{"compound": "TeS", "space_group": "P1", "method": "rVV10", "theoretical widest gap near the Fermi level [eV]": 0.748, "theoretical gap between filled and empty levels [eV]": 0.748}
{"compound": "Mg2CdSe2Te", "space_group": "Cmc2_1", "system": "(100) face, thickness t = 6.5 Å", "method": "HSEsol", "ionization potential [eV]": 6.36}
{"compound": "Sc4Ru3Si", "space_group": "P4/mmm", "system": "(110) face, thickness t = 6.9 Å", "method": "SG4", "remark": "doubtful: it includes the strain energy of another functional's geometry", "surface energy [J/m²]": 2.06}
{"compound": "TaWSSe3", "space_group": "P-3m1", "system": "neutral point defect W(Ta), 36 atoms/cell", "method": "HSE06", "density of states within about 0.4 eV of the Fermi level [states/eV per atom]": 0.261}
{"compound": "Zr2TaSi2", "space_group": "P4/mbm", "method": "PET-OMat-S (machine-learned potential)", "elastic constant C44 [GPa]": 108.0, "Poisson's ratio (Hill average)": 0.241}
{"compound": "Li2BaSiSSe3", "space_group": "Cm", "system": "point defect Br(Se) (site 1 of 2), substituted fraction x = 1/12", "method": "AM05", "theoretical widest gap near the Fermi level [eV]": 1.496, "theoretical gap between filled and empty levels [eV]": 0.247}
{"compound": "copper(I) tetracyanoborate (CuBC4N4)", "space_group": "P-43m", "system": "point defect F(C), substituted fraction x = 1/16", "method": "PBEsol", "substitution energy [eV]": 2.00}
{"compound": "NbPdSi", "space_group": "Pnma", "system": "Pb substituting for Nb, 25% Pb", "method": "LAK", "density of states within about 0.4 eV of the Fermi level [states/eV per atom]": 0.495}